| compound | space group | system | experiment | functional | remark | result |
|---|---|---|---|---|---|---|
| scandium silver selenide ScAgSe₂ | R3m | using the ScAgS₂ cell parameters | - | mBJ | - | electron effective mass m* 0.60 m0 |
| copper(II) selenide | P6₃/mmc | atoms initially in the NiAs-type arrangement | - | PBE+D4 | doubtful: it includes the strain energy of another functional's geometry | relative energy E_rel (reference: P63/mmc structure) 1.96 meV/atom |
| AgP2 | P21/c | +1.5% shear strain between [001] and [010] | - | PBE | - | avg. NN distance rNN 2.311 Å; smallest first-neighbour distance of silver 2.500 Å; first-shell Ag bond distance (max.) 2.843 Å |
| ScGaB₂N₄ | Amm2 | - | - | PBEsol | doubtful | directionally averaged hole effective mass (harmonic mean) 2.718 m0 |
| intermetallic TaAg | P4/nmm | - | - | rev-vdW-DF2 | - | volume per atom 17.9 Å^3/atom |
| intermetallic Pt₃Ni | Pm3̄m | using the Fe₃Ni cell parameters | - | r²SCAN | - | magnetic moment per atom 0.18 μB per atom |
| RuNi3Si8 | C2/m | - | - | PBE | - | D_calc 5.028 g/cc; avg. NN distance rNN 2.360 Å; lattice parameter a 12.95 Å; lattice parameter b 3.857 Å; unit cell dimension c 6.741 Å; β (conventional cell) 99.97 deg |
| cubic perovskite barium titanate | - | -1.2% isotropic strain within the (001) plane | unstrained BaTiO3 (Pm-3m): band gap = 3.41 eV (thermal gap from high-temperature equilibrium conductivity (above 600 C), conductivity minimum vs PO2) | PBE | - | theoretical lowest direct band-gap energy E_dir 1.893 eV |